With r2SCAN+U, we obtain for Pb2VO(SeO3)3 (P21/c) an n-type DOS effective mass of 6.7 m_e, an effective conduction band density of states (300 K) of 4.3e+20 cm^-3, a gap to the next-higher conduction band in the same spin channel of 0.00 eV, a spin splitting between the conduction band edges of 0.67 eV, a hole effective mass mh* of 7.0 m_e and an effective hole mass for density of states calculations of 3.8 m_e. With r2SCAN+U, we obtain for MnNbMoO6 (P4_2nm, tetragonal) an average Bader charge of Mn of 1.64 e, an average Bader charge of Nb of 2.88 e, an average Bader charge of Mo of 2.66 e and an average Bader charge of O of -1.20 e. Calculations on YbAgAuSi2 (I-4m2) with r²SCAN yield an Yb 5d orbital occupancy per atom of 2.0, an occupied Yb 5d band centre relative to EF of -4.03 eV, an Yb 4f orbital occupancy per atom of 13.7, an occupied Yb 4f band centre relative to EF of -0.33 eV, an Ag 4d orbital occupancy per atom of 9.7 and an occupied Ag 4d band centre relative to EF of -5.71 eV. Calculations on 3R-CaSi2 (R-3m) with r²SCAN yield an ε2^inter(3 eV) of 17 and an ε2^inter(5 eV) of 13.